{"compound": "a shorted capacitor of polar (Pca21) ZrO2 (001) between C-ended TaC(111) electrodes", "system": "8 cation planes thick, rock-salt TaC strained to fit the film, abrupt single-domain model, polarization counted from cubic fluorite, at the interface that the polarization points toward", "method": "r2SCAN+rVV10", "remark": "not checked against measurements; an electrode reconstructed; the film reconstructed here", "number of contacts per unit area between film Zr and electrode Ta atoms [per nm²]": 20.0, "d_min(Zr_film–Ta_electrode) [Å]": 2.97, "mean separation of film Zr and electrode Ta atoms in contact across the interface [Å]": 3.69}